At the PET-OMat-S (machine-learned potential) level, PuGa in I4/mmm shows a formation energy of -0.42 eV per atom.